DFT results

O-deficient, Sr-doped monoclinic HfO2 (P21/c), 3.12% of cation sites holding Sr and 1.56% of O sites empty for charge neutrality, clamped to the polar phase's (001) plane at -3% biaxial strain, in its own lowest orientation, one quasi-random Hf31SrO63 cell | r2SCAN+rVV10 | mean Sr charge state from Bader partitioning, positive for electron loss 1.58 e | mean Hf charge state from Bader partitioning, positive for electron loss 2.70 e | mean O charge state from Bader partitioning, positive for electron loss -1.36 e
polar orthorhombic (Pca21) ZrO2 with Sr on 3.12% of the cation sites and compensating vacancies on 1.56% of the O sites, (001) film at -3% biaxial strain, one quasi-random Zr31SrO63 cell | r2SCAN+rVV10 | mean Sr charge state from Bader partitioning, positive for electron loss 1.58 e | mean Zr charge state from Bader partitioning, positive for electron loss 2.68 e | mean O charge state from Bader partitioning, positive for electron loss -1.34 e
polar orthorhombic (Pca21) Hf0.5Zr0.5O2 with Sr on 3.12% of the cation sites and compensating vacancies on 1.56% of the O sites, (001) film at -2% biaxial strain, one quasi-random Zr16Hf15SrO63 cell | r2SCAN+rVV10 | mean Sr charge state from Bader partitioning, positive for electron loss 1.58 e | mean Hf charge state from Bader partitioning, positive for electron loss 2.72 e | mean Zr charge state from Bader partitioning, positive for electron loss 2.68 e | mean O charge state from Bader partitioning, positive for electron loss -1.35 e
polar o-ZrO2 co-doped on the cation sublattice with Sr (3.12%) and Mo (3.12%), stress-free, one quasi-random Zr30SrMoO64 cell | r2SCAN+rVV10 | mean Sr charge state from Bader partitioning, positive for electron loss 1.59 e | mean Zr charge state from Bader partitioning, positive for electron loss 2.69 e | mean Mo charge state from Bader partitioning, positive for electron loss 2.85 e | mean O charge state from Bader partitioning, positive for electron loss -1.33 e